formula  theory  interface energy [J/m²]
PtGe2/InAlAs2 (110)  DFT-r2SCAN  0.55
CoSn2/H-terminated diamond (100)  DFT-r2SCAN  0.52